Calculated properties

## a-GaZnO (Ga:Zn = 5:1), Ga atom (bonded to 4 O; 3.09 Å from the defect) at an O vacancy (charge +2; the missing O was bonded to 3 Ga; nearest metals Ga at 2.2 Å, Ga at 2.4 Å, Ga at 2.5 Å, Ga at 2.5 Å and Ga at 2.8 Å)
DFT-r2SCAN results
remark: not checked against measurements; a learned potential made the glass; includes a lasting rearrangement of the glass; without the cell's charged background, about 0.2 eV higher per unit of positive charge; with the core hole its sign may differ
initial-state Ga 1s binding-energy shift (relative to its element's mean in the defect-free film): 0.39 eV
initial-state Ga 1s binding-energy shift (relative to the same atom without the defect): 0.23 eV

## W2C in P-31m, solute Ga atoms, rich limits set by the pure elements or spontaneous vacancies, ignoring other compounds
PBEsol on r2SCAN geometries results
remark: the same calculation in r2SCAN missed its lab check
equilibrium activation energy of diffusion by W vacancies, from its most stable site (W-rich): 4.32 eV
equilibrium activation energy of diffusion by W vacancies, from its most stable site (C-rich): 4.22 eV

## HfO2 in Pca21, Mg on Hf's site next to Ta on Hf's site, charge 0, spin 1/2, about C1 symmetry, nucleus: O with 3 Hf at 2.01 to 2.22 Å, 2.58 Å from the atom with the most spin
r2SCAN on HSE06 geometries results
remark: this charge is never the stable one; the electron may be partly the host's own
quadrupole coupling eQVzz/h of ¹⁷O: 1.82 MHz
net spin on the atom (in its Voronoi cell): 0.087 electrons

## MgAl2O4 spinel in Fd-3m, Pd on Mg's site
r2SCAN with HSE06 band edges results
lowest stable charge: -2 e

## Ga and Gd co-doped wurtzite AlN (4.17% and 4.17% of cation sites, respectively), stress-free, one quasi-random Al44Ga2Gd2N48 cell, lowest unconstrained path found for polarization reversal in 48 formula units
r2SCAN+rVV10 results
remark: not checked against measurements
switching barrier: 87.2 meV per formula unit

## wurtzite BeO in P63mc, F on O's site, net spin 1 μB at charge 0 and 0 μB at charge -1
DD-r2SCAN results
remark: one charge is never the lowest (negative U); such values missed their lab check
emission width at 0 K (hole capture at charge -1): 0.90 eV

## Si(100)-(2×1):Cl with one Cl on each dimer atom, etch step (*Si)2(*SiCl)SnCl + Cl(g) → Sn-Cl-Si, with the radical bridging the two atoms whose bond has parted (Cl• breaking the Sn-Si back bond, from the Sn side; Sn in place of the reacting Si atom), 1.18 nm² cell
r2SCAN+rVV10 results
remark: this method missed its lab check on barriers; a barrierless path may exist; its electronic state is in doubt; other bonds change too; semilocal DFT tends to lower or remove radicals' barriers; the saddle may be that of another motion; without the halogen atom's spin-orbit coupling
transition-state energy (relative to the separated reactants): -0.26 eV

## cubic Y2O3, (Zr_Y + Va_O) complex, charge 0, spin 1/2, on the Y site with 6 O at a mean 2.28 Å, about C1 symmetry
PBEsol on HSE06 geometries results
net spin on all the O atoms: 0.33 electrons
net spin on all the Y atoms: 0.50 electrons
net spin on all the Zr atoms: 0.17 electrons

## amorphous In-Ga-Zn-O (In:Ga:Zn = 3:2:1), In atom (with a share of the trapped electrons; neighbours O at 2.11, 2.13 and 2.18 Å; nearest metal In at 2.88 Å; 3.01 Å from the defect) at interstitial H (charge -1; as a hydroxyl; nearest metals Ga at 2.6 Å, In at 2.7 Å, In at 2.8 Å, In at 3.0 Å and In at 3.4 Å)
HSE06 on r2SCAN geometries results
remark: such values missed their lab check, which had only other elements; a learned potential made the glass; it may ionize in a larger cell; metals trap two of the electrons, and in HSE06 such forms are almost never as stable as charge +1
quadrupole coupling C_Q of ¹¹⁵In: 174 MHz
field-gradient asymmetry η: 0.17

## ZrSSe on PtSe2 with the S plane at the interface (S-Zr-Se upward), sliding from AbC AcB to AbC BaC stacking, sites lettered from the bottom, anions in capitals, strained to a common lattice
DFT (LDA) results
remark: not checked against measurements
peak interlayer shear stress (out of AbC BaC stacking): 409 MPa

## bilayer of GaSe-type GaInS2 (S-Ga-In-S from the bottom) on PtSe2 sliding from AbC AccA to AbC BaaB stacking, sites lettered from the bottom, anions in capitals, strained to a common lattice
r2SCAN+rVV10 results
remark: not checked against measurements; the shear stress is rough
peak interlayer shear stress (out of AbC BaaB stacking): 380 MPa

## interstitial C near the interface of nitrided SiO2 on 4H-SiC(11-20), 5.3 Å into the amorphous SiO2 from interface 2, bonded to 1 O + 1 Si at charge +2, bonded to 1 O + 2 Si at charge -1
DFT-HSE06 results
remark: one site in one model; one charge is only metastable; includes a wider rearrangement of the stack; this method missed its lab check
transition level above valence band of 4H-SiC (+1/0): -0.12 eV
transition level below conduction band of 4H-SiC (+1/0): 3.25 eV
transition level above valence band of amorphous SiO2 (+1/0): 2.45 eV
transition level below conduction band of amorphous SiO2 (+1/0): 5.02 eV
transition level above valence band of 4H-SiC (0/-1): 3.43 eV
transition level below conduction band of 4H-SiC (0/-1): -0.29 eV

## amorphous In-Ga-Zn-O (In:Ga:Zn = 4:2:3), O atom (neighbours Ga at 2.04 Å (which has 5 O), Zn at 2.06 Å (4 O), In at 2.11 Å (4 O), In at 2.26 Å (6 O); 2.77 Å from the defect) at an O vacancy (charge +2; the missing O was bonded to 1 In, 1 Ga and 1 Zn; nearest metals In at 2.3 Å, Zn at 2.7 Å, Zn at 2.7 Å, Ga at 3.2 Å and Ga at 3.4 Å), 1 eV broadening, energy scale calibrated to ZnO's measured peak
r2SCAN with a full core hole results
remark: such values missed their lab check; a learned potential made the glass; includes a lasting rearrangement of the glass
onset of the O K-edge absorption (where the cross-section reaches 0.25 Mb): 530.64 eV
centroid of the O K-edge absorption (over 528 to 548 eV): 538.59 eV
peak energy of the O K-edge absorption (1st of 3 peaks): 534.5 eV
peak energy of the O K-edge absorption (2nd of 3 peaks): 541.2 eV
peak energy of the O K-edge absorption (3rd of 3 peaks): 544.0 eV

## vacant O site near the interface of La-doped HfO2/SiO2 on Si(001), 4.8 Å into the amorphous HfO2 from interface 2, the first interface of SiO2 with HfO2, total charge 0, reaction: the O vacancy + H2 → 2 H on its cations
r2SCAN+rVV10 results
remark: one path at one site in one model; the reactants have a lower arrangement; not checked against measurements
energy of the initial state relative to the neutral site alone and H2 in the gas: 0.01 eV

## interstitial H in amorphous In-Ga-Zn oxide (In:Ga:Zn = 1:3:2), 168-atom sample no. 3
r2SCAN + transition-state theory results
remark: a learned potential made the glass; not checked against measurements
ratio of the proton's diffusivity to the deuteron's (at 100 °C): 1.5
ratio of the proton's diffusivity to the deuteron's (at 200 °C): 1.5
ratio of the proton's diffusivity to the deuteron's (at 300 °C): 1.5
ratio of the proton's diffusivity to the deuteron's (at 400 °C): 1.5

## amorphous hydrogenated silicon carbide (a-SiC:H) containing 42 at.% hydrogen (Si40C44H60 model), reaction Si-C + CH3OH → Si-OCH3 + H-C of one molecule with one Si-C bond, at one 1.86 Å bond picked as typical, with the attacked Si bonded to 1 H and 3 C, and the leaving C to 4 Si at angles of 95°, 104° and 109° to the bond, with the molecule beside it, before it reacts
r2SCAN+rVV10 results
remark: the glass is a bond-switching model
distance from the attacked Si to the leaving C: 1.86 Å
distance from the attacked Si to the molecule's O: 5.42 Å
distance from the molecule's O to the transferred H: 0.97 Å
distance from the leaving C to the transferred H: 6.28 Å

## individual C atom on the (110) surface of Ir
DFT-PBEsol results
distance to the nearest Ir atom (at the easiest hop's saddle): 1.97 Å
height above the clean surface's outermost atom (at the easiest hop's saddle): 0.65 Å
Bader charge (at the easiest hop's saddle): -0.52 e
magnitude of its Hirshfeld spin moment (at the easiest hop's saddle): 0.00 μB

## the aqueous cleavage of the Si-O bond of Si(OSiH3)2Cl-OSiH3 (a cluster model of SiO2) by F⁻, 3 further explicit waters, etchant at 1 mol/L, associative path
ωB97M-V/C-PCM//B3LYP-D4 results
remark: this method missed its lab check
Gibbs energy of the intermediate relative to the separated reactants (adduct, 25 °C): -7.9 kJ/mol
Gibbs energy of the product complex relative to the separated reactants (25 °C): -6.8 kJ/mol

## amorphous SiO2 surface bearing 4.1 OH groups per nm², reaction O-H* + O-GeF3* → (O)2GeF2* + HF (later ligand exchange; following O-H* + GeF4 → O-GeF3* + HF; the grafted Ge is bonded to one O and one OH of the surface), 1.45 nm² cell
ωB97M-V//r2SCAN+rVV10 results
remark: r2SCAN+rVV10 missed its lab check on barriers; one patch of a glass that a learned potential made
activation barrier: 1.04 eV
reverse barrier (from the adsorbed products): 0.62 eV

## H_i in a-In-Ga-Zn-O (In:Ga:Zn = 2:1:1), 171-atom sample no. 6, Fermi level at the conduction band minimum, against ½H2
DFT-HSE06 results
remark: a learned potential made the glass; the activation energy is too high, to judge by measurements
lowest formation energy plus long-range migration barrier (charge +1): 0.08 eV

## TiN in Fm-3m, indium diffusion via vacancies, on N's site, paired with a vacancy of N, rich limits set by the pure elements or spontaneous vacancies, ignoring other compounds
optB86b-vdW on r2SCAN geometries results
remark: the same calculation in r2SCAN missed its lab check; an upper bound; diffusion in real samples may be far faster
activation energy of diffusion with equilibrium vacancies (Ti-rich): 3.04 eV
activation energy of diffusion with equilibrium vacancies (N-rich): 5.55 eV

## RhAl in Pm-3m, Ag on Rh's site, rich limits set by the pure elements or spontaneous vacancies, ignoring other compounds
optB86b-vdW on r2SCAN geometries results
remark: not checked against measurements
solution energy (Rh-rich, Ag from bulk Ag): 2.60 eV
solution energy (Al-rich, Ag from bulk Ag): 0.87 eV

## O vacancy near the o-HfO2(100)/a-Al2O3 interface, 0.1 Å into the amorphous Al2O3 from interface 2, at a site bonded to 2 Al + 2 Hf
TASK results
remark: one site in one model; a metastable level in HSE06; the same calculation in HSE06 missed its lab check
transition level above valence band of orthorhombic HfO2 (+1/0): 3.89 eV

## HO2⁻ oxidation of the Si-Si bond in SiH3-SiH3, a cluster model of silicon, in water, 2 further explicit waters, etchant at 1 mol/L, multistep oxidation
DLPNO-CCSD(T)/CBS//B3LYP-D4 plus ωB97M-V/SMD solvation results
remark: this method missed its lab check
Gibbs energy of the reactant complex relative to the separated reactants (25 °C): 32.7 kJ/mol
Gibbs energy of the first transition state relative to the separated reactants (Si-O forms, 25 °C): 33.9 kJ/mol
Gibbs energy of the intermediate relative to the separated reactants (with the bond whole, 25 °C): 32.6 kJ/mol
Gibbs energy of the second transition state relative to the separated reactants (Si-O forms, Si-Si breaks and O-O breaks, 25 °C): 48.9 kJ/mol
Gibbs energy of the product complex relative to the separated reactants (25 °C): -504.0 kJ/mol

## otherwise H-passivated Ge(001)-(2×1) surface, band of the rock of BH2 bonded to two Ge (mixed with the twist of BH2 bonded to two Ge; one mode per cell) at the reacting site after the step B2H6(g) → BH3* + BH3(g) (at the two atoms of one dimer (bare Ge and bare Ge)), 2.6 nm² cell
r2SCAN+rVV10 results
remark: not checked against measurements; the product may have lower forms
infrared intensity (per cell, field normal to the surface): 0.0 km/mol

## Ag in Fm-3m, Ga substituting for Ag at the (111) coherent twin boundary
PBEsol on rescaled r2SCAN geometries (VASP) results
remark: not checked against measurements
segregation energy (on the site nearest the fault plane, negative if bound): -0.026 eV

## zincblende ZnS in F-43m, Ti_Zn
DFT-HSE06 results
remark: this method missed its lab check on levels
zero phonon line (hole capture at charge 0): 1.88 eV
relaxation energy (hole capture at charge 0): 0.36 eV
mean phonon energy (hole capture at charge 0): 37 meV
lower bound on the Huang Rhys factor (hole capture at charge 0): 9.7
classical barrier to nonradiative capture (hole capture at charge 0): 1.62 eV
emission peak if radiative (hole capture at charge 0): 1.52 eV

## reaction 5 Mo(N(CH3)2)4(g) + Si3H8(g) → Mo5Si3(s) + 14 HN(CH3)2(g) + 6 CH3NCH2(g)
rev-vdW-DF2 results
remark: this method missed its lab check, putting depositions too far uphill
electronic reaction energy: -4.70 eV
reaction free energy with each gas at 1 bar (200 °C): -14.55 eV
reaction free energy with each gas at 1 bar (300 °C): -16.63 eV
reaction free energy with each gas at 1 bar (400 °C): -18.67 eV

## RuSi in Pm-3m, gallium diffusion via vacancies, on Si's site, paired with a vacancy of Si, rich limits set by the pure elements or spontaneous vacancies, ignoring other compounds
PBEsol on r2SCAN geometries results
remark: the same calculation in r2SCAN missed its lab check; may not be converged with the cell's size; diffusion in real samples may be far faster
activation energy of diffusion with equilibrium vacancies (Ru-rich): 1.99 eV
activation energy of diffusion with equilibrium vacancies (Si-rich): 2.91 eV

## amorphous InGaZnO4, In atom (with a share of the trapped electrons; neighbours O at 2.15, 2.15, 2.22, 2.23 and 2.50 Å; nearest metal In at 2.98 Å; 2.0 Å from the defect) at an O vacancy with one H 4.1 Å away (charge -1; as H on metal; the missing O was bonded to 2 Ga and 1 Zn; the metals nearest to the vacant site are In at 2.0 Å, In at 2.1 Å, In at 2.4 Å, Ga at 2.8 Å and Ga at 3.5 Å)
HSE06 ΔSCF on r2SCAN geometries results
remark: not checked against measurements; a learned potential made the glass; it may ionize in a larger cell; metals trap two of the electrons, and in HSE06 such forms are almost never as stable as charge +1; without the cell's charged background, about 0.2 eV higher per unit of positive charge
core-level In 3d binding-energy shift (relative to its element's mean in the defect-free film): -0.50 eV

## amorphous In-Ga oxide (In:Ga = 1:2), O atom (bonded to 1 In and 2 Ga; 3.05 Å from the defect) at an O vacancy holding two H (charge 0; as two H on metals; the missing O was bonded to 2 Ga; nearest metals Ga at 1.7 Å, Ga at 1.9 Å, Ga at 2.6 Å, In at 3.4 Å and In at 3.5 Å)
LAK on r2SCAN geometries results
remark: such values missed their lab check; a learned potential made the glass; includes a lasting rearrangement of the glass
quadrupole coupling C_Q of ¹⁷O: 4.73 MHz

## stepped Rh(100) surface with a single Pd adatom at a close-packed step
RPBE results
remark: the same calculation in r2SCAN+rVV10 missed its lab check on barriers
hopping barrier on the upper terrace: 0.692 eV
hopping barrier along the step's foot: 0.438 eV
barrier for descending the step by a hop, from its upper edge: 0.900 eV
Ehrlich-Schwoebel barrier by a hop (descent saddle less terrace saddle): 0.223 eV
barrier for descending the step by exchange, from its upper edge: 1.263 eV
Ehrlich-Schwoebel barrier by exchange (descent saddle less terrace saddle): 0.585 eV